Computed values

orthorhombic Ru2Si3 (ruthenium sesquisilicide) (space group No. 60), holes; r²SCAN + SOC (remark: The undoped crystal's own electrons and holes change the coefficient by 10 μV/K or more up to 10¹⁸ per cm³ at 900 K, and the second set's often at heavier doping and lower temperature too. Those values hang on the gap, and on giving electrons and holes the same relaxation time. HSE06 gives these bands a gap of 1.08 eV); thermopower at 300 K for a doping level of 1e+18 cm⁻³ 354 uV/K; thermopower at 300 K for a doping level of 1e+19 cm⁻³ 169 uV/K; thermopower at 300 K for a doping level of 1e+20 cm⁻³ 49 uV/K; thermopower at 300 K for a doping level of 1e+21 cm⁻³ 20 uV/K
orthorhombic Na2CuP (space group No. 63), electrons as charge carriers; r²SCAN + SOC (remark: The undoped crystal's own electrons and holes change the coefficient by 10 μV/K or more up to 10¹⁸ per cm³ at 900 K, and the second set's often at heavier doping and lower temperature too. Those values hang on the gap, and on giving electrons and holes the same relaxation time. r2SCAN usually makes a gap too narrow. HSE06 gives these bands a gap of 1.31 eV); thermopower at 300 K for a doping level of 1e+18 cm⁻³ -393 uV/K; thermopower at 300 K for a doping level of 1e+19 cm⁻³ -206 uV/K; thermopower at 300 K for a doping level of 1e+20 cm⁻³ -76 uV/K; thermopower at 300 K for a doping level of 1e+21 cm⁻³ -35 uV/K
SiAs4Se8 (space group F-43m), electrons; r²SCAN + SOC (remark: The undoped crystal's own electrons and holes change the coefficient by 10 μV/K or more up to 10¹⁹ per cm³ at 900 K, and the second set's often at heavier doping and lower temperature too. Those values hang on the gap, and on giving electrons and holes the same relaxation time. r2SCAN usually makes a gap too narrow. HSE06 gives these bands a gap of 0.98 eV); thermopower at 300 K for a doping level of 1e+18 cm⁻³ -422 uV/K; thermopower at 300 K for a doping level of 1e+19 cm⁻³ -230 uV/K; thermopower at 300 K for a doping level of 1e+20 cm⁻³ -80 uV/K; thermopower at 300 K for a doping level of 1e+21 cm⁻³ -20 uV/K
rhombohedral scandium fluoride (space group No. 167), holes; HSE06 + SOC (remark: The holes are so heavy that they may hop rather than move in bands, which the calculation assumes); thermopower at 300 K for a doping level of 1e+18 cm⁻³ 834 uV/K; thermopower at 300 K for a doping level of 1e+19 cm⁻³ 636 uV/K; thermopower at 300 K for a doping level of 1e+20 cm⁻³ 438 uV/K; thermopower at 300 K for a doping level of 1e+21 cm⁻³ 240 uV/K
Ag2Ga2GeO6 (space group C2/m), electrons; HSE06 + SOC; thermopower at 300 K for a doping level of 1e+18 cm⁻³ -378 uV/K; thermopower at 300 K for a doping level of 1e+19 cm⁻³ -190 uV/K; thermopower at 300 K for a doping level of 1e+20 cm⁻³ -57 uV/K
monoclinic Bi6HfO8(PO4)2 (space group No. 5), electrons as charge carriers; HSE06 + SOC; thermopower at 300 K for a doping level of 1e+18 cm⁻³ -526 uV/K; thermopower at 300 K for a doping level of 1e+19 cm⁻³ -328 uV/K; thermopower at 300 K for a doping level of 1e+20 cm⁻³ -138 uV/K; thermopower at 300 K for a doping level of 1e+21 cm⁻³ -17 uV/K
chalcopyrite BeSnAs2 (space group No. 122), electrons as charge carriers; r²SCAN + SOC (remark: The undoped crystal's own electrons and holes change the coefficient by 10 μV/K or more up to 10¹⁸ per cm³ at 900 K, and the second set's often at heavier doping and lower temperature too. Those values hang on the gap, and on giving electrons and holes the same relaxation time. r2SCAN usually makes a gap too narrow. HSE06 gives these bands a gap of 1.22 eV); thermopower at 300 K for a doping level of 1e+18 cm⁻³ -440 uV/K; thermopower at 300 K for a doping level of 1e+19 cm⁻³ -247 uV/K; thermopower at 300 K for a doping level of 1e+20 cm⁻³ -94 uV/K; thermopower at 300 K for a doping level of 1e+21 cm⁻³ -50 uV/K
monoclinic Mg3WO6 (space group No. 14), holes; r²SCAN + SOC; thermopower at 300 K for a doping level of 1e+18 cm⁻³ 725 uV/K; thermopower at 300 K for a doping level of 1e+19 cm⁻³ 527 uV/K; thermopower at 300 K for a doping level of 1e+20 cm⁻³ 332 uV/K; thermopower at 300 K for a doping level of 1e+21 cm⁻³ 152 uV/K
triclinic C14H26N2O12Zn (space group No. 2), holes; r²SCAN + SOC (remark: The holes are so heavy that they may hop rather than move in bands, which the calculation assumes); thermopower at 300 K for a doping level of 1e+18 cm⁻³ 686 uV/K; thermopower at 300 K for a doping level of 1e+19 cm⁻³ 488 uV/K; thermopower at 300 K for a doping level of 1e+20 cm⁻³ 289 uV/K; thermopower at 300 K for a doping level of 1e+21 cm⁻³ 80 uV/K
GeSb2Te4 (space group R3m), holes; r²SCAN + SOC (remark: The undoped crystal's own electrons and holes change the coefficient by 10 μV/K or more up to 10¹⁹ per cm³ at 300 K, up to 10²⁰ at 600 K and up to 10²⁰ at 900 K, and the second set's often at heavier doping and lower temperature too. Those values hang on the overlap, and on giving electrons and holes the same relaxation time. r2SCAN can close a real gap. HSE06 gives these bands no gap); thermopower at 300 K for a doping level of 1e+18 cm⁻³ 50 uV/K; thermopower at 300 K for a doping level of 1e+19 cm⁻³ 77 uV/K; thermopower at 300 K for a doping level of 1e+20 cm⁻³ 71 uV/K; thermopower at 300 K for a doping level of 1e+21 cm⁻³ 20 uV/K
triclinic GaSe2 (space group No. 1), holes; HSE06 + SOC; thermopower at 300 K for a doping level of 1e+18 cm⁻³ 585 uV/K; thermopower at 300 K for a doping level of 1e+19 cm⁻³ 387 uV/K; thermopower at 300 K for a doping level of 1e+20 cm⁻³ 196 uV/K; thermopower at 300 K for a doping level of 1e+21 cm⁻³ 59 uV/K
SrMoO4 (space group Cmcm), electrons; r²SCAN + SOC; thermopower at 300 K for a doping level of 1e+18 cm⁻³ -555 uV/K; thermopower at 300 K for a doping level of 1e+19 cm⁻³ -358 uV/K; thermopower at 300 K for a doping level of 1e+20 cm⁻³ -172 uV/K; thermopower at 300 K for a doping level of 1e+21 cm⁻³ -51 uV/K